Simulation summary

When SnGe5C2 (space group Pmm2) is calculated with GFN1-xTB (tight binding), the isotropic aggregate V_S is 2.689 km/s and the elastic Debye temperature θ_D is 337.7 K.

We ran DFT-PBEsol on Al6N5P (space group R3) and found that its isotropic aggregate V_S is 5.480 km/s and its elastic Debye temperature θ_D is 797.6 K.